When orthorhombic Zr2NbB4 [Immm, orthorhombic] is calculated with DFT-PBEsol, the V/N is 11 Å³ per atom.
When monoclinic Lu2Br5 [P2_1/m, monoclinic] (-1.5% uniaxial strain along [010]) is calculated with rVV10, the V/N is 28 Å³ per atom.